First-principles data

A substitutional Cr impurity at the Ni site paired with a Ni-site vacancy (CrNi–VNi) in MnP-type NiSi (lowest-energy state along the hop path) was studied in RPBE (remark: a rival form or path lies close; not checked against measurements), where its relaxation volume equals -1.6 Å^3.
Within r2SCAN meta-GGA, H migration by the interstitial mechanism in MoN (Pnma) (at the highest saddle for diffusion along [010], H next to 1 N, host N displaced off the lattice sites) (remark: rough, from a coarse k-mesh) is found to have a relaxation volume of 5.5 Å^3.
Within DD-r2SCAN, a substitutional Ag impurity at the Ga site (AgGa) in monoclinic Ga2O3 (most favourable atomic arrangement for each defect charge) (remark: not checked against measurements) is found to have a defect relaxation volume for q = 0 of 6.8 Å^3.
F on O's site next to a vacancy of Hf in HfO2 (Pca21) (in its lowest form at each charge) was studied in DD-r2SCAN (remark: not checked against measurements), where its relaxation volume of the defect with charge -1, electron chemical potential at the VBM equals 4.7 Å^3, its charge-state -1 relaxation volume, Fermi level pinned to the conduction band edge equals 2.9 Å^3, its dE_f/dε_∥ ((001) biaxial strain, tension positive, charge state -1, E_F = E_VBM) equals 10 meV/% and its rate of change of formation energy with axial tensile strain, stress applied along [100] only, charge -1, electron chemical potential at the valence band maximum equals 70 meV/%.
O at an interstitial site (O_i) in cubic Au (#225) (O at its preferred site, with 4 Au in its coordination shell) was studied in r2SCAN meta-GGA (remark: rough, from a coarse k-mesh), where its relaxation volume equals 14.0 Å^3.
Within r2SCAN meta-GGA, a substitutional Mn impurity at the Zn site (MnZn) in wurtzite ZnO (most favourable atomic arrangement for each defect charge) (remark: not checked against measurements) is found to have a defect relaxation volume for q = 0 of 2.7 Å^3, a slope of the defect formation energy versus biaxial strain in the (001) plane (tensile positive) for charge state 0 of -26 meV/% and a strain coefficient of the formation energy for uniaxial stress along [100], tension positive, charge state q = 0 of -7 meV/%.
Interstitial O in zinc-blende GaAs (F-43m) (in its lowest form at each charge) was studied in HSE06 hybrid DFT, where its relaxation volume of the defect with charge -2, electron chemical potential at the VBM equals 7.8 Å^3, its charge-state -2 relaxation volume, Fermi level pinned to the conduction band edge equals -30.0 Å^3, its dE_f/dε_∥ ((001) biaxial strain, tension positive, charge state -2, E_F = E_VBM) equals -40 meV/% and its rate of change of formation energy with axial tensile strain, stress applied along [110] only, charge -2, electron chemical potential at the valence band maximum equals -20 meV/%.
Within DFT (PBEsol), Li on Ni's site in B2 NiAl (Pm-3m) (remark: not checked against measurements) is found to have a relaxation volume of 2.5 Å^3, a formation energy sensitivity to equibiaxial tensile strain in the (001) plane, ∂E_form/∂ε of -19 meV/% and a dE_f/dε (uniaxial stress ∥ [100], tensile ε > 0) of -6 meV/%.
Within HSE06 hybrid DFT, a substitutional C impurity at the N site paired with a N-site vacancy (CN–VN) in wurtzite AlN (#186) (lowest-energy state along the hop path) (remark: a rival form or path lies close; not checked against measurements) is found to have a defect relaxation volume for q = 0 of 2.7 Å^3.
Within r2SCAN meta-GGA, a substitutional Zn impurity paired with Na at an interstitial site (Zn_Si–Na_i) in diamond cubic Si (#227) (most favourable atomic arrangement for each defect charge) is found to have a defect relaxation volume for q = 0 of 16.3 Å^3, a minimum dE_f/dε over defect orientations for biaxial tensile strain in the (001) plane, charge state 0 of -132 meV/%, a max. slope of formation energy vs. (001) biaxial tensile strain across orientational variants of the defect, charge 0 of -121 meV/%, a strain derivative of the defect formation energy for uniaxial stress along [110] (tensile strain positive), charge state 0, minimum over defect orientations of -83 meV/% and a rate of change of the formation energy with uniaxial-stress tensile strain along [110], q = 0, highest value over orientations of -30 meV/%.
Within r2SCAN meta-GGA, a substitutional Si impurity at the Al site paired with H at an interstitial site (Si_Al–H_i) in alpha-Al2O3 (most favourable atomic arrangement for each defect charge) (remark: not checked against measurements) is found to have a defect relaxation volume for q = 0 of 6.5 Å^3, a slope of the defect formation energy versus biaxial strain in the (001) plane (tensile positive) for charge state 0 of -299 meV/%, a strain derivative of the defect formation energy for uniaxial stress along [100] (tensile strain positive), charge state 0, minimum over defect orientations of -210 meV/% and a rate of change of the formation energy with uniaxial-stress tensile strain along [100], q = 0, highest value over orientations of -43 meV/%.
Within DD-r2SCAN, F on O's site in cubic Y2O3 (Ia-3) (in its lowest form at each charge) (remark: not checked against measurements) is found to have a relaxation volume of the defect with charge -1, electron chemical potential at the VBM of 5.9 Å^3, a charge-state -1 relaxation volume, Fermi level pinned to the conduction band edge of 1.3 Å^3, a biaxial strain coefficient of the defect formation energy ((001) plane, tensile positive), lowest value over all orientations, charge state -1, Fermi energy at the valence-band edge of -69 meV/%, a max. slope of formation energy vs. (001) biaxial tensile strain across orientational variants of the defect, q = -1, E_F = VBM of -47 meV/%, a rate of change of the formation energy with uniaxial-stress tensile strain along [110], q = -1, Fermi energy at the valence band edge, lowest value over orientations of -28 meV/% and a max ∂E_form/∂ε for [110] uniaxial stress, tension positive, maximum taken over orientations, charge state q = -1, ε_F = VBM of -14 meV/%.